Simulation summary

When gaseous Ca(C14H23)2(thf) (C14H23 has SMILES CC(C)c1cc(C(C)C)c(C(C)C)[cH-]1) (from the crystal with space group C2/c, 2 formula units per primitive cell, hypothetical packing copied from the Sr analogue) is calculated with rev-vdW-DF2, the dipole moment is 5.73 D, the mean Ca-O bond length is 2.449 Å and the mean Ca-C bond length is 2.675 Å.
We ran ωB97M-V without VV10//ωB97X-D3(BJ) on gaseous SiF2BrI (name: bromodifluoroiodosilane) and found that its dipole moment is 1.09 D.
When gaseous Mo(OSiH2OSiH2Cl)Cl4 is calculated with ωB97X-D3(BJ), the dipole moment is 3.19 D.
When gaseous MoF5(NEtMe) is calculated with PBE0-D3(BJ), the dipole moment is 6.27 D, the HOMO energy is -8.33 eV, the computed HOMO-LUMO gap is 3.82 eV, the zero-point energy is 321.5 kJ/mol, the standard entropy at 298 K is 481 J/(mol K) and the harmonic wavenumber of the strongest infrared band is 700 cm-1.
We ran rev-vdW-DF2 on gaseous ZnC7H20N2Si, the monomer of Zn2(C5H15N2Si)2(Et)2 (C5H15N2Si has SMILES CN(C)[N-][Si](C)(C)C) (from the crystal with space group P-1, 1 formula unit per primitive cell, an ordered model of a disordered crystal) and found that its dipole moment is 0.85 D.
When gaseous [CH3][N]1[SiH]2[N]([CH3])[C]12[CH3] is calculated with PBE0-D3(BJ), the dipole moment is 4.51 D, the HOMO energy is -5.23 eV, the computed HOMO-LUMO gap is 4.81 eV, the zero-point energy is 365.8 kJ/mol and the standard entropy at 298 K is 404 J/(mol K).
We ran PBE0-D3(BJ) on gaseous IrCl3 and found that its dipole moment is 0.98 D, its HOMO energy is -7.67 eV, its computed HOMO-LUMO gap is 3.01 eV, its zero-point energy is 9.3 kJ/mol, its standard entropy at 298 K is 354 J/(mol K) and its harmonic wavenumber of the strongest infrared band is 418 cm-1.
We ran scalar-relativistic r²SCAN on the Pd + Bi system (two neutral atoms in free space) (sign convention: + for a positive Bi end, state: lowest found) and found that its dipole moment (0.4 Å apart) is 1.31 D, its dipole moment (0.45 Å apart) is -0.36 D, its dipole moment (0.5 Å apart) is -0.63 D, its dipole moment (0.6 Å apart) is 2.87 D, its dipole moment (0.7 Å apart) is 2.29 D and its dipole moment (0.8 Å apart) is 1.95 D.